First-principles data

Compound & System & Functional & Remark & Energy of co-adsorption of both molecules prior to reaction (exothermic negative) [eV] & ΔE (separated reactants → separated products) [eV] & Reaction energy from separated reactants to separated products at the most favorable site found [eV] & Final-state energy relative to the separated reactants (products still adsorbed) [eV] \\
\hline
(101) face of α-cristobalite SiO$_{2}$ carrying 4.9 Si–H per nm² & etch step (*O)3SiH + HF(g) + H2O(g) → (*O)2SiHF + *OH + H2O(g) (HF breaking the Si-O back bond, with H2O as the proton's relay), lateral cell size: 1.63 nm² & HSE06-D3(BJ)//r2SCAN+rVV10 & not checked against measurements & -0.76 & 0.14 & -0.28 & -0.35 \\